First-principles data

At the HSE level, ordered CdTe0.5Se0.5 (space group No. 115) shows a computed lowest direct bandgap of 1.35 eV.